First-principles data

When AlGaSbBi (space group I212121, no. 24) is calculated with PET-OMat-S+D3(BJ) (machine-learned potential), the Voigt–Reuss–Hill shear modulus is 26.09 GPa, the VRH Young's modulus is 65.95 GPa, the maximum zone-centre vibrational frequency of the computational cell is 318.8 cm-1 and the mixing energy relative to Ga2SbBi and Al2SbBi in the I-42d structure is 3.481 meV/atom.
We ran GGA-PBEsol on a (11-20)-oriented CdMnSe2 surface (space group R3m, no. 160) (8.6 Å thick) and found that its E_vac − E_CBM is 4.41 eV.
We ran LDA on ScAlN2 (space group P4/mmm, no. 123) (remark: doubtful: it includes the strain energy of another functional's geometry) and found that its mixing energy relative to ScN and AlN in the Fm-3m structure is 192.1 meV/atom.
We ran GGA-PBE on Si-site Ga (GaSi) (site 1 of 2) in HfZrSi2O8 (space group I-4m2, no. 119) (1 of 6 replaced) (remark: doubtful: the moment doesn't fit the electron count, so bands are partly filled on this k-mesh) and found that its net spin magnetic moment per cell is 0.795 μB and its largest local spin magnetic moment μ_spin is 0.082 μB.